Calculated properties

- amorphous Si28B6P4O75 (BPSG, 3 B : 2 P : 14 Si), reaction P-O + H2S → P-SH + H-O of one molecule with one P-O bond, at one 1.57 Å bond picked for a low transition state and for a low product, with the attacked P bonded to 4 O, and the leaving O to 1 P and 1 Si at an angle of 151° to the bond: PBE0-D3(BJ) on r²SCAN+rVV10 geometries (remark: not checked against measurements; the glass is a bond-switching model) insertion energy of the intact molecule from the gas phase to a site beside the bond in the empty glass -0.34 eV
- organosilicate glass (SiCOH) with one methyl group to each Si (modelled as Si22C22O33H66), reaction Si-O + H2S → Si-SH + H-O of one molecule with one Si-O bond, at one 1.61 Å bond picked as typical, with the attacked Si bonded to 3 O and 1 C, and the leaving O to 2 Si at an angle of 149° to the bond: r²SCAN on r²SCAN+rVV10 geometries (remark: not checked against measurements; the glass is a bond-switching model) insertion energy of the intact molecule from the gas phase to a site beside the bond in the empty glass -0.17 eV
- amorphous phase of SrTiO3, reaction Sr-O + NH3 → Sr-NH2 + H-O of one molecule with one Sr-O bond, at one 2.61 Å bond picked for a low product, with the attacked Sr bonded to 8 O, and the leaving O to 1 Ti and 3 Sr at angles of 87°, 104° and 159° to the bond: PBE0-D3(BJ) on r²SCAN+rVV10 geometries (remark: not checked against measurements; a learned potential made the glass; other bonds change too; the search is unsure in glasses with a metal) insertion energy of the intact molecule from the gas phase to a site beside the bond in the empty glass 0.05 eV
- Si40O40N18C10H14 model of amorphous SiOCN with 11 at.% hydrogen, reaction Si-O + HBr → Si-Br + H-O of one molecule with one Si-O bond, at one 1.61 Å bond picked as typical, with the attacked Si bonded to 2 O, 1 N and 1 C, and the leaving O to 2 Si at an angle of 152° to the bond: rev-vdW-DF2 on r²SCAN+rVV10 geometries (remark: not checked against measurements; the glass is a bond-switching model) insertion energy of the intact molecule from the gas phase to a site beside the bond in the empty glass -0.51 eV
- porous organosilicate glass (SiCOH) with a CH3:Si ratio of 2:3 (Si27C18O45H54 model), reaction Si-CH3 + HBr → Si-Br + CH4 of one molecule with one Si-CH3 bond, at one 1.84 Å bond picked for a low transition state, with the attacked Si bonded to 3 O and 1 C, and the leaving C to 3 H and 1 Si at angles of 111°, 111° and 112° to the bond: r²SCAN+rVV10 (remark: not checked against measurements; the glass is a bond-switching model) insertion energy of the intact molecule from the gas phase to a site beside the bond in the empty glass -0.42 eV
- amorphous phase of GeSe2, reaction Se-Se + CH3OH → Se-OCH3 + H-Se of one molecule with one Se-Se bond, at one 2.31 Å bond picked for a low product, with the attacked Se bonded to 1 Se and 1 Ge, and the leaving Se to 1 Se and 1 Ge at an angle of 108° to the bond: r²SCAN+rVV10 (remark: not checked against measurements; a learned potential made the glass) insertion energy of the intact molecule from the gas phase to a site beside the bond in the empty glass -0.50 eV
- amorphous phase of Al2SiO5, reaction Al-O + H2 → Al-H + H-O of one molecule with one Al-O bond, at one 1.76 Å bond picked as typical, with the attacked Al bonded to 4 O, and the leaving O to 3 Al at angles of 114° and 128° to the bond: PBE0-D3(BJ) on r²SCAN+rVV10 geometries (remark: not checked against measurements; a learned potential made the glass; the search is unsure in glasses with a metal) insertion energy of the intact molecule from the gas phase to a site beside the bond in the empty glass -0.05 eV
- amorphous phase of Al3O3N, reaction Al-O + H2 → Al-H + H-O of one molecule with one Al-O bond, at one 1.74 Å bond picked for a low transition state, with the attacked Al bonded to 3 O and 1 N, and the leaving O to 3 Al at angles of 117° and 126° to the bond: r²SCAN+rVV10 (remark: not checked against measurements; a learned potential made the glass; the search is unsure in glasses with a metal) insertion energy of the intact molecule from the gas phase to a site beside the bond in the empty glass 0.58 eV
- amorphous phase of La2Si2O7, reaction La-O + H2S → La-SH + H-O of one molecule with one La-O bond, at one 2.41 Å bond picked for a low transition state, with the attacked La bonded to 7 O, and the leaving O to 1 Si and 2 La at angles of 97° and 121° to the bond: r²SCAN+rVV10 (remark: not checked against measurements; a learned potential made the glass; other bonds change too; the search is unsure in glasses with a metal) insertion energy of the intact molecule from the gas phase to a site beside the bond in the empty glass -0.58 eV
- amorphous carbon hydrogenated to 36 at.% H (model composition C96H54), reaction C=C + HCl → C(Cl)-CH of one molecule with one C=C bond, at one 1.34 Å bond picked for a low transition state, with the attacked C bonded to 3 C, and the double bond's other C to 1 H and 2 C at angles of 110° and 126° to the bond: r²SCAN+rVV10 (remark: not checked against measurements; the glass is a bond-switching model) insertion energy of the intact molecule from the gas phase to a site beside the bond in the empty glass -0.33 eV
- carbon-doped oxide (SiCOH) with one CH3 for every three Si (amorphous Si30C10O55H30 model), reaction Si-O + CH3OH → Si-OCH3 + H-O of one molecule with one Si-O bond, at one 1.63 Å bond picked for a low transition state, with the attacked Si bonded to 4 O, and the leaving O to 2 Si at an angle of 126° to the bond: PBE0-D3(BJ) on r²SCAN+rVV10 geometries (remark: not checked against measurements; the glass is a bond-switching model) insertion energy of the intact molecule from the gas phase to a site beside the bond in the empty glass -0.58 eV
- amorphous phase of HfSiO4, reaction Si-O + CH3OH → Si-OCH3 + H-O of one molecule with one Si-O bond, at one 1.59 Å bond picked for a low product, with the attacked Si bonded to 4 O, and the leaving O to 1 Si and 1 Hf at an angle of 103° to the bond: r²SCAN on r²SCAN+rVV10 geometries (remark: not checked against measurements; a learned potential made the glass; other bonds change too; the search is unsure in glasses with a metal) insertion energy of the intact molecule from the gas phase to a site beside the bond in the empty glass 0.60 eV
- fluorine-doped silicate glass (SiOF) with 7 at% F (Si36F8O68 supercell), reaction Si-O + HBr → Si-Br + H-O of one molecule with one Si-O bond, at one 1.62 Å bond picked for a low transition state, with the attacked Si bonded to 1 F and 3 O, and the leaving O to 2 Si at an angle of 133° to the bond: PBE0-D3(BJ) on r²SCAN+rVV10 geometries (remark: not checked against measurements; the glass is a bond-switching model) insertion energy of the intact molecule from the gas phase to a site beside the bond in the empty glass -0.37 eV